Calculated properties

Crystal; Symmetry; Theory; Theoretical minimum direct band gap [eV]
trigonal ordered Hg0.25Mg0.75S0.25Te0.75; P3m1, No. 156; r²SCAN+rVV10; 1.032